crystal & symmetry & case & experiment & method & remark & calculated smallest direct gap [eV] \\
\hline
willemite-II silicon nitride & - & shear strain of +3.38% between the [001] and [110] directions & unstrained Si3N4 (c (cubic), Fd-3m): band gap 4.8 eV & LDA & - & 3.837 \\
KPb$_{2}$PI$_{2}$ & P$\bar{6}$m2 & at 2 GPa & - & GGA-PBE & - & 0.250 \\
rock-salt sodium hydride & - & (001) in-plane biaxial strain of -2.25% & - & PBE+D4 & - & 4.747 \\
Ba$_{2}$SrTi$_{3}$O$_{9}$ & P4mm & (100) in-plane biaxial strain of +3% & - & LAK & - & 2.951 \\
RbLaS2 & R-3m & -1.2% biaxial strain in the (10-10) plane & - & r²SCAN & - & 3.160 \\
InAl$_{2}$N$_{3}$ & Cmc2$_{1}$ & +0.75% [001] uniaxial strain & - & PBEsol+D3 & - & 1.562 \\
In$_{2}$GaAlN$_{4}$ & Cm & +0.75% [100] uniaxial strain & - & GGA-PBEsol & - & 0.482 \\
SiGe$_{11}$ & P3m1 & - & - & HSEsol & doubtful: the step to a band edge, which was taken from another method's bands, may not hold here & 0.151 \\
3R-tungsten disulfide & - & - & smallest direct gap 2.06 eV (3R, 77 K, A exciton transition energy, exciton binding not added) & LAK & - & 1.934 \\
ordered WSe$_{0.5}$Te$_{1.5}$ & P$\bar{3}$m1 & at 2 GPa & - & HSE06@PBE & doubtful: the step to a band edge, which was taken from another method's bands, may not hold here & 1.150 \\
ordered Cd$_{0.75}$Hg$_{0.25}$Te & Cm & - & Cd0.75Hg0.25Te (alloy, F-43m): optical gap 1.15 eV (film, electrodeposited as x = 0.72, annealed at 300 C with Hg loss, optical absorption) & HSE & - & 0.832 \\
rhombohedral cesium germanium chloride & R3m & (0001) in-plane biaxial strain of +1.5% & - & HSE06@PBE & - & 2.912 \\